First-principles data

dissociation of Al(CH$_{3}$CH(CH$_{2}$)CH$_{3}$)3I* into Al(CH$_{3}$CH(CH$_{2}$)CH$_{3}$)2I* and CH$_{3}$CH(CH$_{2}$)CH$_{3}$* on Al/Sc-terminated Al$_{3}$Sc(111); r2SCAN+rVV10//rev-vdW-DF2 (remark: this method puts whole depositions too far uphill; an adsorbate has partly split); reaction energy (each species adsorbed separately): -0.71 eV
molybdenum in Im$\bar{3}$m, Ni on Mo's site at the 1/2⟨111⟩ edge dislocation, b = 1/2⟨111⟩, line direction ⟨112⟩, slip plane (110), defect spacing of 7.7 Å along the line; DFT (PBEsol); distance from Ni to its nearest atom (in the bulk): 2.71 Å; Löwdin charge of Ni (in the bulk): 0.43 e